Al6In2As7Sb in P3m1 by r²SCAN → volume 24.9 Å^3/atom
Mg2Be4SeTe5 in Cm, 3 GPa by PBEsol (remark: doubtful) → CBM effective mass 0.37 m0